Computed values

Crystal, Case, Functional, Remark, Stable defect charge from VBM to CBM of amorphous InGaZnO4 [e]
Al on Ga's site near the interface of amorphous Al2O3 on amorphous InGaZnO4, 2.6 Å into the amorphous InGaZnO4 from interface 2, HISS, one site in one model; shallow levels aren't counted, 0.00